Calculated properties

crystal & symmetry & system & theory & remark & result \\
\hline
CsInMo$_2$O$_8$ & #164 & - & SevenNet-0 (machine-learned potential) & without LO-TO splitting & highest-frequency Γ mode without LO–TO splitting 918 cm-1 \\
WMo$_2$ & #123 & - & r²SCAN & - & e-ph resistivity at room temperature (I ∥ ab) 6.363 μΩ·cm; phonon-limited resistivity along the c axis at room temperature 6.628 μΩ·cm; λ$_e$-ph 0.370; electron MFP at room temperature 12.96 nm \\
NaAg$_2$TiF$_7$ & #8 & - & r²SCAN & - & theoretical energy band gap 2.3 eV \\
Cd2Hg2ZnS5 & R3m & -0.75% biaxial strain in the (0001) plane & GGA-PBEsol & - & lowest ω$_{opt}$(Γ) (< 0 if imaginary) 21.12 cm-1 \\
K$_2$TeBr$_4$I$_2$ & #87 & - & r²SCAN & - & ε(0) 9 \\
B2 rhodium aluminide & - & +2% biaxial strain parallel to (111), zero out-of-plane strain & PET-OMat-S (machine-learned potential) & - & ΔE vs. the undeformed cell 14.39 meV per atom; avg. in-plane stress (+ = tension) 8.085 GPa \\
Be$_2$Si$_2$PSb$_3$ & #5 & - & HSE & - & avg. NN distance at the Sb site (4 neighbors) 2.505 Å \\
AlPTeSe$_3$ & #1 & - & MACE-MPA-0+D3(BJ) (machine-learned potential) & - & K$_0$ 27 GPa \\